First-principles data

r2SCAN+rVV10 run on potassium promethium dysprosium sulfide K3Pm2DyS6 in C2/m, #12 finished: electron effective mass = 0.56 electron masses
r2SCAN run on CaBiO2F in P21/m, #11 finished: electron effective mass = 0.81 electron masses